{"compound": "molybdenum trioxide", "space_group": "R3", "system": "temperature: 900, carriers: electrons, doping: 19", "method": "DFT (r2SCAN)", "ħω_po [meV]": 79, "longitudinal elastic modulus (AMSET input) [GPa]": 64}
{"compound": "CdZnSb2", "space_group": "P212121", "system": "temperature: 300", "method": "r2SCAN+rVV10", "r2SCAN BTE lattice thermal conductivity along c at room temperature [W/m-K]": 1.23}
{"compound": "RaHfTe₃", "space_group": "Pnma", "method": "r2SCAN+rVV10", "bulk modulus B0 [GPa]": 50}
{"compound": "CsSrBi", "space_group": "P4/nmm", "system": "(001) facet", "method": "DFT (r2SCAN)", "valence band maximum below the vacuum level [eV]": 2.39}
{"compound": "CdFe2F6", "space_group": "P42/mnm", "method": "r2SCAN+U", "formation energy from the elements [eV per atom]": -2.50}
{"compound": "InAl3As4", "space_group": "R3m", "method": "r2SCAN+rVV10", "elastic shear modulus [GPa]": 40, "Young modulus [GPa]": 100}
{"compound": "InAl7N8", "space_group": "Cm", "method": "r2SCANh", "calculated energy gap [eV]": 4.55}
{"compound": "Ca2PtInGaAs3", "space_group": "P-6m2", "system": "(0001) surface", "method": "r2SCAN+rVV10", "surface energy σ [J m⁻²]": 1.11}
{"compound": "BaZn(BO₃)F", "space_group": "P6̄", "method": "r2SCAN, of the electrons alone, at long wavelengths", "optical birefringence": 0.045, "index of refraction (n)": 1.703}
{"compound": "Hf₃TiNi₂", "space_group": "Fd3̄m", "system": "(331) facet, without spin polarization", "method": "DFT (r2SCAN)", "surface energy σ [J m⁻²]": 2.19}
{"compound": "Ti₂Ge", "space_group": "I4/mmm", "method": "isotropic Eliashberg theory in r2SCAN", "isotropic Eliashberg Tc (r2SCAN) [K]": 6.6}
{"compound": "Sc3TiB8", "space_group": "Cmmm", "method": "DFT (r2SCAN)", "volume per atom [Å³ per atom]": 9.9}
{"compound": "AgGaSi2As4", "space_group": "I-42m", "system": "temperature: 300, grain: 50", "method": "Boltzmann equation in PET-MAD, on a structure that the potential relaxed and DFT didn't", "orientationally averaged lattice thermal conductivity κ_lat with grain-boundary scattering (d = 50 nm, T = 300 K, ML potential, BTE) [W/m-K]": 3.15}
{"compound": "BaLaThTe3", "space_group": "P3m1", "method": "DFT (r2SCAN)", "ρ_calc [g/cm^3]": 6.88, "E_hull (compound itself excluded from the hull) [meV atom⁻¹]": 58, "crystal binding energy relative to isolated atoms [eV per atom]": 4.80, "DOS(EF) [per eV per atom]": 0.68}
{"compound": "Mg₁₁Zn(NO₃)₂(OH)₁₄F₈", "space_group": "P1", "method": "the Bethe-Salpeter equation (on r2SCAN's bands)", "BSE binding energy of the lowest singlet exciton [eV]": 3.781, "ΔEST [meV]": 460.8, "E(first non-dark singlet) − E(S1) [meV]": 2562}
{"compound": "Sc2TiB4N", "space_group": "R-3m", "method": "DFT (r2SCAN)", "formation energy from the elements [eV per atom]": -1.26}